According to HSE06 ΔSCF on r²SCAN+rVV10 geometries, a Cl atom (in Cl2HSi; bonded to Si; one of 2 alike) of the adsorbed product of the step O-H* + SiHCl3 → O-SiHCl2* + HCl on amorphous SiO2 with 4.1 OH per nm² (coverage 0.69 per nm²) (remark: its lab check passed, but had no case like this; one small patch, and a learned potential made the glass; the surface is metastable, as it has a lower form; the product may have lower forms) has a Cl 2p3/2 core-level binding energy (CLBE, from the surface's pre-adsorption vacuum level, aligned to one measured peak) of 206.15 eV.
According to TASK, an O vacancy in the near-interface region of a SiO2/Si3N4 heterostructure (interface 2, depth 4.1 Å into a-SiO2, 2 silicon neighbors) (remark: one site in one model; not converged with the cell's size; the same calculation in HSE06 missed its lab check) has a U_eff = E(q+1) + E(q−1) − 2E(q) at q = +1 of 0.59 eV and a U_eff = E(q+1) + E(q−1) − 2E(q) at q = 0 of 0.30 eV.
At the r²SCAN level, Rh (fcc) sigma-3 (112)[1-10] symmetric tilt grain boundary containing Sn (areal solute density 1/0.71 nm⁻²) (remark: not checked against measurements) shows a free surface segregation energy E_seg (bulk Rh substitutional reference, most stable site on either fracture surface, exothermic negative) of -1.68 eV.
According to TASK on r²SCAN geometries, Si3Ge (P-4m2) with B on 2.08% of the Ge sites (2.5×10²⁰ cm⁻³) (ordered alloy, periodic array of neutral dopants, at the undoped r2SCAN lattice, no spin-orbit coupling) (remark: the same calculation in HSE06 missed its lab check) has a m*_h,opt of 0.288 m_0 and an unscreened plasma energy ħω_p of 1.10 eV.
At the binary-encounter-Bethe (BEB) theory on Hartree-Fock orbitals with an ωB97M-V threshold level, gaseous tmeda (name: tetramethylethylenediamine) (remark: not checked against measurements) shows an electron impact energy at maximum σ_ion of 77 eV.
According to ωB97M-V//ωB97X-D3(BJ), the gas-phase dissociative ionization e⁻ + SiMe3(dmae) → SiMe2(dmae)⁺ + CH3 + 2 e⁻ (dmae: 2-dimethylaminoethoxo) (remark: not checked against measurements) has a thermochemical reaction threshold ΔE(0 K) of 7.72 eV.
At the HSE06 on r²SCAN+rVV10 geometries level, non-ferroelectric orthorhombic HfO2 with Pbcn symmetry (pinned to the (001) surface mesh of the polar phase at -1% biaxial strain, own lowest-energy film orientation) (remark: not checked against measurements) shows a highest occupied energy level vs. that of the ferroelectric Pca2_1 film, aligned on the anions of -0.41 eV and a conduction-band offset relative to the polar Pca21 film (anion-aligned) of 0.02 eV.
At the r²SCAN level, antipolar orthorhombic (Pbca) ZrO2 with Ni on 6.25% of the cation sites and compensating vacancies on 3.12% of the O sites (stress-free, one quasi-random Zr30Ni2O62 cell) (remark: not checked against measurements) shows a minimum pseudocubic lattice parameter of 5.039 Å, an intermediate pseudocubic lattice constant of 5.113 Å and a longest cell edge in the pseudocubic setting of 5.247 Å.
At the r²SCAN level, W_Ta at the (0001) stacking fault in TaSi2 [P6222] (one half-crystal displaced by 1/6[2-1-10] relative to the other) shows a QTAIM charge of W in the site adjacent to the fault plane of 0.19 e, a nearest-neighbour distance of W at the site closest to the fault plane of 2.617 Å, a Q_Bader(W), far from the fault of 0.20 e, a W nearest-neighbour distance far from the fault plane of 2.583 Å and a relaxation volume at a bulk-like site far from the fault plane of -3.2 Å3.
According to r²SCAN, an O atom (bonded to 2 In and 2 Zn; 2.82 Å from the defect) at an O vacancy holding one H (charge +1; as H on metal; the missing O was bonded to 3 In and 1 Ga; nearest metals In at 2.1 Å, In at 2.2 Å, Ga at 2.3 Å, In at 2.3 Å and Ga at 3.3 Å) in amorphous InGaZnO4 (remark: not checked against measurements; a learned potential made the glass; without the cell's charged background, about 0.2 eV higher per unit of positive charge; with the core hole its sign may differ) has an initial-state ΔBE(O 1s) vs. the O mean in the defect-free film of -0.39 eV and an initial-state contribution to the O 1s binding energy shift, referenced to the same atom with no defect present of 0.17 eV.
According to DD-RSH-CAM, Mg on Ga's site in GaAl7N8 [Cm] (an ordered alloy) (remark: this method missed its lab check on levels) has a ZPL of the conduction-band-to-defect transition (initial charge state 0) of 4.73 eV, a Franck–Condon relaxation energy on electron trapping by the 0 charge state of 0.87 eV, a mean phonon energy ħω for electron capture at q = 0 of 74 meV, a lower bound on the Huang–Rhys factor S for electron capture in charge state 0 of 11.8, a classical barrier for nonradiative electron capture in the 0 charge state of 4.29 eV and a vertical emission energy for radiative electron capture by the 0 state of 3.86 eV.
According to RPBE//PBE0-D3(BJ), the gas-phase reaction Zr(N(CH3)2)4 → Zr(CH3NCH2)(N(CH3)2)2 + HN(CH3)2 (remark: the same calculation in ωB97M-V missed its lab check on main-group barriers; the saddle lies below the separated products) has a ΔH‡_298 (single step) of 136.9 kJ mol⁻¹.
At the r²SCAN+rVV10 level, RuCp2 adsorbed on a free monolayer of MoS2 (molecularly adsorbed at 0.72 per nm²) shows a substrate deformation energy E_def,sub of 0.00 eV, an adsorbate preparation energy of 0.00 eV, an adsorbate-surface interaction energy relative to the deformed fragments of -0.47 eV and a change in nonlocal dispersion energy on adsorption of -0.36 eV.
According to ωB97M-V//ωB97X-D3(BJ), the gas-phase dissociative ionization e⁻ + AlMe2(dmp) → AlMe(dmp) + CH3⁺ + 2 e⁻ (dmp: 3-dimethylaminopropyl) (remark: not checked against measurements) has a thermochemical reaction threshold ΔE(0 K) of 13.54 eV.
According to r²SCAN+rVV10, wurtzite AlN with Ca on 8.33% of the cation sites and Hf on 8.33% of the cation sites ((0001) film at 0% biaxial strain, one quasi-random Al40Ca4Hf4N48 cell) (remark: the same calculation in HSE06 missed its lab check) has a calculated band gap (counting any defect levels) of 2.89 eV.
At the r²SCAN level, a vacancy of O next to interstitial H in bixbyite In2O3 [Ia-3] (net spin 1 μB at charge +2 and 0 μB at charge +1, in a metastable form at charge +1) (remark: one charge is never the lowest (negative U); the pair isn't bound at some charges; the host also self-traps holes; such energies were too low in their lab check) shows a vertical emission energy for radiative capture of a hole by the defect in charge state +1 of 1.24 eV.
At the r²SCAN+rVV10 level, an S atom (in SH; bonded to H, and to Al of the surface) of reacted H2S (split into SH (on Al) and H (on N)) on bare AlN(10-10) (coverage 1.08 per nm²) (remark: other products may be lower) shows a d(S–H) of 1.35 Å, a distance from adsorbate S to the bonded surface Al atom of 2.24 Å and a height relative to the topmost heavy atom of the surface before adsorption of 2.3 Å.
At the rev-vdW-DF2 level, an ordered monolayer of the carboxylic acid C5H10O2 (R-COOH → RCOO* + ½ H2, R = butyl) on Mo(110) (clean surface) (molecular coverage 4.09 nm⁻², 2 per periodic cell) (remark: not checked against measurements) shows a work function of the bare surface of 4.84 eV.
According to HSE06 on r²SCAN geometries, one additional Zn atom in an sp²-bonded amorphous BN network (0 charge state, average over supercells) (remark: not checked against measurements; the glass is a bond-switching model; charge or spin leaves the guest in some cells; an electronic state is unsure; may be too low, as a lower state was found) has a migration energy barrier to a distance of 10 Å, referenced to the lowest site of 3.32 eV.
At the TASK level, an N dangling bond (backed by three Si) near the interface of Si3N4 on Si(111) (distance from interface 1 into the amorphous Si3N4: 5.1 Å) (remark: one site in one model; shallow levels aren't counted) shows a thermodynamically stable charge state across the entire band gap of Si of -1 e.
According to r²SCAN on r²SCAN+rVV10 geometries, the reaction Si-CH3 + HCl → Si-Cl + CH4 of one molecule with one Si-CH3 bond in hydrogenated amorphous silicon carbon nitride (SiCN:H) with 39 at.% H (model composition Si36N22C28H54) (attack at the Si of one SiN2C2 unit, 1.86 Å bond taken as typical, leaving C attached to 3 H and 1 Si at 110°, 110° and 113° to this bond) (remark: not checked against measurements; the glass is a bond-switching model) has a pre-reaction complex (PRC) formation energy from the free gas molecule and the empty glass host of 0.05 eV.
According to r²SCAN+rVV10 with HSE06 band edges, Li at the Ge position in α-GeTe (remark: this method missed its lab check) has a highest stable charge state of 0.00 e and a lowest stable net charge of -1 e.
According to rev-vdW-DF2, an atomic H adlayer on Si-terminated C49-TiSi2(021) (a < c < b) (1.36 nm² of surface per periodic cell) has a Φ at 18.4 adsorbates per nm² of 4.42 eV and an average Bader charge per adsorbate at a coverage of 18.4 nm⁻² of -0.60 e.
According to transition-state theory with Eckart tunneling on CCSD(T)//ωB97X-D3(BJ), the homogeneous gas-phase protolytic reaction between Zn(CH3)2 and HCl producing Zn(CH3)Cl and CH4 (remark: the same calculation in ωB97M-V missed its lab check on rates; its basis overbinds saddles with such heavy atoms, so the barrier is probably too low) has a log10 rate constant (cm3 molecule-1 s-1, 100 °C, high-P limit) of -17.0, a log10 rate constant (cm3 molecule-1 s-1, 200 °C, high-P limit) of -16.0, a log10 rate constant (cm3 molecule-1 s-1, 300 °C, high-P limit) of -15.4 and a log10 rate constant (cm3 molecule-1 s-1, 400 °C, high-P limit) of -14.9.